## Ba2P [Cmce]
r2SCAN+rVV10 results
remark: elastically unstable
theoretical density: 3.47 g cm⁻³

## La3Ru [Cmcm]
r2SCAN results
Fermi-level density of states: 1.18 per eV per atom

## Y4MgGa12 [Im-3m]
r2SCAN results
elastic stiffness C11: 109 GPa
elastic stiffness C12: 57.7 GPa
elastic stiffness C44: 44.5 GPa

## Sm2O2Te [I4/mmm]
r2SCAN results
average Bader volume per Sm atom: 17.0 Å³
average Bader volume per O atom: 13.2 Å³
average Bader volume per Te atom: 41.7 Å³

## C4H6CdClN3O3S [P-1]
r2SCAN+rVV10 results
K0: 29 GPa

## ScMnCu4Ga2 [P4/mmm]
r2SCAN results
reflectivity at 450 nm: 41 %
reflectivity at 550 nm: 47 %
reflectivity at 633 nm: 57 %
reflectivity at 650 nm: 58 %

## PbCu2(SeO3)2Br2 [Cmcm]
r2SCAN+U results
V/N: 17.9 A^3/atom

## Sr3Au4Ge4 [Immm]
r2SCAN results
Sr 4d partial density of states at the Fermi level per eV per Sr atom: 0.43
Au 5d partial density of states at the Fermi level per eV per Au atom: 0.13
Ge 4s partial density of states at the Fermi level per eV per Ge atom: 0.054
Ge 4p partial density of states at the Fermi level per eV per Ge atom: 0.66

## GdOsIrSi2 [I-4m2]
r2SCAN results
Gd 5d partial density of states at the Fermi level per eV per Gd atom: 0.42
Gd 4f partial density of states at the Fermi level per eV per Gd atom: 0.042
Os 5d partial density of states at the Fermi level per eV per Os atom: 0.35
Ir 5d partial density of states at the Fermi level per eV per Ir atom: 0.20
Si 3p partial density of states at the Fermi level per eV per Si atom: 0.12

## SrCuIn2 [Cmcm]
r2SCAN results
Fermi-level density of states: 0.37 per eV per atom

## Ag7PbF12 [Cm]
r2SCAN results
DOS at EF with SOC: 0.24 per eV per atom

## Sc3In2Te6 [C2/m]
r2SCAN+rVV10 results
imaginary part of the interband dielectric function at 3 eV: 11
imaginary part of the interband dielectric function at 5 eV: 9.5

## Y6CoZn5 [Immm]
r2SCAN results
magnetization: 0.002 T
spin polarization ratio at the Fermi level: 4 %

## Li2PbSiSe3S [Cm]
r2SCAN results
electric field gradient Vzz at Si: -0.35 ×10²¹ V/m²
quadrupole asymmetry parameter for silicon: 0.08
electric field gradient Vzz at S: 10.3 ×10²¹ V/m²
quadrupole asymmetry parameter for sulfur: 0.57
S quadrupolar coupling constant CQ (absolute value): 17.2 MHz
S NQR frequency ν_NQR (highest line): 9.06 MHz

## NbAsTe [Immm]
HSE06 results
theoretical band gap including spin-orbit coupling: 0.00 eV

## C10H12O3 [P-1]
r2SCAN+SOC results
r2SCAN band gap with spin-orbit coupling: 3.76 eV